Calculated properties

## clean (0001) surface of ruthenium, gain peak (mostly the antisymmetric deformation of CH3 bonded to C) in the infrared difference spectrum (after less before, reacting groups only, field normal to the surface, 20 cm-1 line width) of the step ZnEt2 → ZnEt* + Et*, 1.0 nm² cell
r2SCAN+rVV10 results
remark: not checked against measurements; the product may have lower forms
height-matched single-line IR intensity gained per simulation cell: 1.7 km/mol

## α-cristobalite SiO2(101) with 4.9 single silanols per nm², gain peak (mostly the bend of OH bonded to Si) in the infrared difference spectrum (after less before, reacting groups only, field normal to the surface, 20 cm-1 line width) of the step O-HfI3* + NH3 → O-HfI2(NH2)* + HI (earlier: HfI4 binds at O-H and loses I as HI), 1.6 nm² cell
r2SCAN+rVV10 results
remark: not checked against measurements; the product may have lower forms
height-matched single-line IR intensity gained per simulation cell: 14 km/mol

## Si(001)-2×1 surface without adsorbates, gain peak (mostly the Si-H stretch of SiH bonded to three Si) in the infrared difference spectrum (after less before, reacting groups only, field normal to the surface, 20 cm-1 line width) of the step SiH3CH3(g) → SiH2CH3* + H* (at neighbouring atoms of two dimers in one row (bare Si and bare Ge)), 2.4 nm² cell
r2SCAN+rVV10 results
remark: not checked against measurements; the product may have lower forms
height-matched single-line IR intensity gained per simulation cell: 11 km/mol